Simulation summary

Q: What does optB88-vdW give for In₆AlP₅Sb₂ (R3m)?
A: The calculated gap between filled and empty levels is 0.000 eV.

Task: estimate the PET-OMat-S (machine-learned potential) result for Sc₅RhAu₄ (P4/mmm).
Answer: shear modulus (Hill average) 34.32 GPa, Young's modulus (Hill average) 93.20 GPa, elastic constant C11 136.3 GPa, elastic constant C12 94.57 GPa, elastic constant C13 95.79 GPa and elastic constant C33 137.7 GPa